| compound | symmetry | method | remark | mean high-frequency relative permittivity | direction-averaged n(0) |
|---|---|---|---|---|---|
| Al2SiTe | I-42d | GGA-PBEsol | doubtful | 11.29 | 3.360 |